Calculated properties

| formula | system | functional | remark | result |
|---|---|---|---|---|
| bare α-Al2O3 (0001) substrate | surface Al atom (bonded to 3 O, and to C of the adsorbate; 0.3 Å above the adsorbate-free surface's top heavy atom) beside reacted AlMe2(OiPr) (split into C4H10AlO (on Al and O) and CH3 (on Al)), at a coverage of 0.73/nm² | HSE06 ΔSCF on r²SCAN+rVV10 geometries | its lab check passed, but had no case like this; other products may be lower | core-level Al 2p3/2 binding-energy shift (relative to the substrate's own line) 0.65 eV |
| AlN(0001) with 0.75 F per top-layer Al atom | surface Al atom (bonded to 3 N and F; 1.9 Å below the adsorbate-free surface's top heavy atom; one of 2 alike) beside reacted SiCl4 (split into Cl3Si (on F) and Cl (on Al)), at a coverage of 1.00/nm² | r²SCAN ΔSCF on r²SCAN+rVV10 geometries | its lab check passed, but had no case like this; the slab has an unscreened polarization field; the slab's own field lowers the top's lines by roughly 0.55 eV against the substrate's; other products may be lower | core-level Al 2p3/2 binding-energy shift (relative to the substrate's own line) 0.77 eV; initial-state part of the Al 2p3/2 shift (relative to the substrate's own line) 0.54 eV |